crystal	symmetry	theory	remark	computed electronic band gap [eV]
SrDyAl3O7	Cmm2	DFT-HSE06	4f levels left out	5.91